{"formula": "GeSSe", "sg": "P3m1", "xc": "LDA (VWN)", "density of states within about 0.2 eV of the Fermi energy [states/eV per atom]": 0.184}
{"formula": "tetragonal LuCuOTe", "sg": "P4/nmm", "xc": "vdW-DF2", "electron effective mass [m₀]": 0.15}
{"formula": "rhombohedral YZrFeAl3", "sg": "R3m", "xc": "r2SCAN meta-GGA", "magnetic moment per atom [Bohr magnetons per atom]": 0.2}
{"formula": "CaF2-type nickel disilicide", "case": "+1.2% (111) biaxial strain", "xc": "HSE06 hybrid DFT", "min. optical phonon freq. at Γ (imag. as negative) [cm⁻¹]": 295.8}
{"formula": "rhombohedral ZnAlAsSe", "sg": "R3m", "xc": "r2SCAN meta-GGA", "remark": "doubtful", "lattice thermal conductivity κ_L along c at 300 K [W/m·K]": 16.44}
{"formula": "tetragonal AlInN2", "sg": "P-4m2", "xc": "GGA-PBEsol", "remark": "doubtful", "total (electronic + ionic) dielectric constant": 11}
{"formula": "orthorhombic V2Co3Ni", "sg": "Cmmm", "case": "under 2.5 GPa", "xc": "WC", "mean atomic volume [A^3/atom]": 11}
{"formula": "monoclinic La2LuY3Bi6", "sg": "C2/m", "xc": "HISS", "calculated bandgap energy [eV]": 0.0}
{"formula": "cubic Ba2GaTaO6", "sg": "Fm-3m", "xc": "HSE06 hybrid DFT", "calculated minimum direct energy gap [eV]": 5.491}
{"formula": "TaNbAsBi", "sg": "Pc", "xc": "PET-OMAD-S (machine-learned potential)", "bulk elastic modulus [GPa]": 142}
{"formula": "orthorhombic BiCuO4", "sg": "Cmmm", "case": "-1% (001) biaxial strain", "xc": "r2SCAN meta-GGA", "mean atomic volume [A^3/atom]": 12}
{"formula": "rhombohedral Ru (ruthenium)", "sg": "R-3m", "xc": "MS0", "density of states within about 0.2 eV of the Fermi energy [states/eV per atom]": 0.797, "average band velocity magnitude at E_F [10⁵ m/s]": 5.652}
{"formula": "rhombohedral HfGeS2", "sg": "R-3m", "xc": "rev-vdW-DF2", "mean atomic volume [A^3/atom]": 22}
{"formula": "Sc3Zr", "sg": "Pmm2", "xc": "GGA-PBEsol", "remark": "without LO-TO splitting", "top zone-centre optical mode [cm⁻¹]": 215}
{"formula": "rhombohedral CaSc2ZrO6", "sg": "R3", "xc": "r2SCAN meta-GGA", "mean atomic volume [A^3/atom]": 13}
{"formula": "orthorhombic Hf2PtNi", "sg": "Amm2", "xc": "WC", "calculated bandgap energy [eV]": 0.0}